Calculations on Ni2TaSe3 (space group P21/m) with r2SCAN+rVV10 (remark: the magnetic order is undecided) yield a magnetic moment of 0.00 μB/atom.

With r2SCAN, we obtain for LiV$_2$O$_4$ (space group P2/m, No. 10) a magnetic moment of 0.43 μB/atom.

Calculations on La$_2$PI (space group R-3m, No. 166) with r2SCAN+rVV10 yield a magnetic moment of 0.00 μB/atom.

Calculations on monoclinic SbIBr2Cl6 (space group C2) with r2SCAN+D4 yield a magnetic moment of 0.00 μB/atom.

With r2SCAN+U, we obtain for Ba$_2$La$_2$Mn$_4$O$_{11}$ (space group Pmmm, No. 47) a magnetic moment of 0.00 μB/atom.

Calculations on Sc$_3$Zr$_2$Pt$_3$ (space group P6$_3$/mcm, No. 193) with r2SCAN (remark: the magnetic order is undecided) yield a magnetic moment of 0.00 μB/atom.

With r2SCAN, we obtain for Fe$_2$HfN$_3$ (space group P-3m1, No. 164) a magnetic moment of 0.00 μB/atom.

Calculations on MgNiPdIn (space group F-43m) with r2SCAN yield a magnetic moment of 0.00 μB/atom.

With r2SCAN+U, we obtain for Pb$_2$FeVO$_6$ (space group P4/mmm, No. 123) a magnetic moment of 0.00 μB/atom.

Calculations on ZnMnSe$_2$ (space group P-4m2, No. 115) with r2SCAN yield a magnetic moment of 0.00 μB/atom.

Calculations on Li$_4$Pt$_3$O$_8$ (space group P4$_3$32, No. 212) with r2SCAN yield a magnetic moment of 0.00 μB/atom.

Calculations on Al$_2$SnSiSe$_6$ (space group P1, No. 1) with r2SCAN+rVV10 yield a magnetic moment of 0.00 μB/atom.

Calculations on RbCuCl3 (space group Pbcn) with r2SCAN yield a magnetic moment of 0.00 μB/atom.

Calculations on LaScSiO$_5$ (space group C2/c, No. 15) with PBE yield a magnetic moment of 0.00 μB/atom.

With r2SCAN, we obtain for NdCuOTe (space group P4/nmm, No. 129) (remark: 4f moments left out) a magnetic moment of 0.00 μB/atom.

Calculations on GdLuO$_2$Se (space group Cmce, No. 64) with r2SCAN yield a magnetic moment of 0.00 μB/atom.

Calculations on BaWO$_4$ (space group P4/nbm, No. 125) with HSE06 yield a magnetic moment of 0.00 μB/atom.

Calculations on W3Se4Br2Cl2 (space group Cm) with r2SCAN+rVV10 yield a magnetic moment of 0.00 μB/atom.

With r2SCAN, we obtain for Cs$_2$Pt$_3$S$_4$ (space group Fmmm, No. 69) a magnetic moment of 0.00 μB/atom.

With r2SCAN, we obtain for Li$_3$RuO$_4$ (space group I-43m, No. 217) a magnetic moment of 0.00 μB/atom.

With PBE, we obtain for MoNi$_8$ (space group I4/mmm, No. 139) a magnetic moment of 0.04 μB/atom.

With HSE06, we obtain for WMoF6 (space group P4/mmm) a magnetic moment of 0.00 μB/atom.

Calculations on NaLiSc2O4 (space group Pmma) with r2SCAN yield a magnetic moment of 0.00 μB/atom.

Calculations on RbOH·2H$_2$O (space group I4mm, No. 107) with r2SCAN+D3 yield a magnetic moment of 0.00 μB/atom.